When an ordered monolayer of the alcohol C4H10O (R-OH → RO* + ½ H2, R = butyl) on bare Ru(0001) surface (molecules packed at 4.54 per nm², 2 to a cell) is calculated with BEEF-vdW on rev-vdW-DF2 geometries (remark: not checked against measurements), the energy change per molecule on reaction of the gas with the uncoated surface (negative if energy is released) is -0.63 eV and the bare-substrate work function is 5.23 eV.

When an ordered monolayer of the alcohol C12H26O (R-OH → RO* + ½ H2, R = dodecyl) on bare W(110) surface (molecules packed at 4.04 per nm², 2 to a cell) is calculated with BEEF-vdW on rev-vdW-DF2 geometries (remark: not checked against measurements), the energy change per molecule on reaction of the gas with the uncoated surface (negative if energy is released) is -2.00 eV and the bare-substrate work function is 5.05 eV.